DFT results

## Zn3NiLi (space group Cmcm)
r2SCAN meta-GGA results
cell volume per atom: 12.5 A^3/atom